First-principles data

crystal, system, theory, remark, estimated final outward KE of ejected F following a recoil of 8.036 eV [eV]
"m-HfO2(-111) bearing 2.3 nm⁻² terminal and 2.3 nm⁻² bridging OH, then dosed with 0.8 nm⁻² HF", "recoil ejection of F from the surface, F atom 0.16 Å below the topmost atom, with 1 F-Hf bond to the surface, recoil along the outward surface normal, 1.31 nm² cell, 0 K", r2SCAN molecular dynamics, "not checked against measurements; it probably comes clear as an ion, and the cost of making it neutral is counted", 0.19